Simulation summary

OH adsorbed on Mo(321) precovered with 7.2 Br per nm², 1.11 nm² cell by r2SCAN+rVV10//rev-vdW-DF2 (remark: the same calculation in rev-vdW-DF2 missed its lab check on clean surfaces) → formation energy w.r.t. H₂O(g) + H₂(g) -1.38 eV, change in adsorbate binding energy from the clean surface (positive = weakened, negative = strengthened) 0.61 eV
SrZrO₃ (perovskite, 8 f.u.) with 1 La-for-Sr and 1 Na-for-Sr substitutions, lowest arrangement found, stress-free, space group Pm, pseudocubic axes a ≤ b ≤ c, single domain at 0 K and fixed strain by DFT-PBEsol (remark: not checked against measurements; the cell is polar, so this may be a frozen ferroelectric's response) → secant permittivity along b between ±1 MV/cm 37.2, P_ind along b (E = 1 MV/cm, stiffer sense) 3.17 μC/cm2, charged energy density for a b-axis field of 1 MV/cm with the dielectrically stiffer polarity 1.57 J/cm³, change in polarization on applying 1 MV/cm along the softer of the ±b directions 3.24 μC/cm2, stored energy density ∫E dP from 0 to 1 MV/cm along b, on the softer side of the P–E curve 1.61 J/cm³
amorphous InGaZnO4, O atom (bonded to 2 In, 1 Ga and 1 Zn; 2.91 Å from the defect) at an O vacancy holding one H (charge -1; as H on metal; the missing O was bonded to 1 In, 1 Ga and 1 Zn; nearest metals Zn at 1.7 Å, In at 1.9 Å, Ga at 2.3 Å, Ga at 2.6 Å and Ga at 3.1 Å) by LAK on r2SCAN geometries (remark: such values missed their lab check; a learned potential made the glass; it may ionize in a larger cell; metals trap two of the electrons, and in HSE06 such forms are almost never as stable as charge +1) → C_Q(¹⁷O) -1.55 MHz
amorphous Si:H at 10 at.% H concentration (cell composition H₁₂Si₁₀₈), reaction Si-H + HCl → Si-Cl + H2 of one molecule with one Si-H bond, mean over 3 typical bonds by PBE0-D3(BJ) on r2SCAN+rVV10 geometries (remark: barely checked against measurements; a learned potential made the glass; some cells of the glass have a lower form; probably about 0.2 eV too low, to judge by coupled cluster on molecules) → relative TS energy ΔETS (w.r.t. the gas-phase reactant and guest-free glass) 1.15 eV